First-principles data

Zr2W2C3 [R-3m], (11-20) surface, 4.7 Å film by DFT (r2SCAN) => density of states within about 0.2 eV of the Fermi level 0.447 states/eV per atom
Co3PdNi2(11-20) surface [P3m1], 6.3 Å film by hybrid DFT (HSE06) (remark: doubtful: the cells may be in different spin or electronic states, so their differences needn't come from the stated change) => density of states within about 0.2 eV of the Fermi level 0.217 states/eV per atom, spin polarisation near the Fermi level 14.39 %
CaRuP(100) surface [P4/nmm], 12.1 Å film by MS-PBEl => density of states within about 0.2 eV of the Fermi level 0.637 states/eV per atom
TiTa2C2(110) surface [C2/c], 13.3 Å film by DFT-PBEsol => density of states within about 0.2 eV of the Fermi level 0.498 states/eV per atom